r²SCAN+rVV10 run on hydroxylated (0001) face of hexagonal La2O3 at an areal OH density of 10.0 nm⁻², reaction HfCl4 → HfCl3* + Cl*, 1.20 nm² supercell (remark: other bonds change too; the slab has a lower form; the surface has many forms, and lower ones may exist) finished: partial charge of the reacting La atom at the transition state from Bader analysis = 2.14 e, partial charge of the reacting O atom at the transition state from Bader analysis = -1.33 e, partial charge of the reacting Hf atom at the transition state from Bader analysis = 2.62 e, partial charge of the reacting Cl atom at the transition state from Bader analysis = -0.76 e